Calculated properties

a fit to the RPA's screening (on r²SCAN's bands) predicts that Al2Cu2SSe3 in C2 has a range-separation parameter of the model dielectric function of 1.24 Å⁻¹. a fit to the RPA's screening (on r²SCAN's bands) predicts that KAlSb4 in Pnma has a range-separation parameter of the model dielectric function of 1.12 Å⁻¹.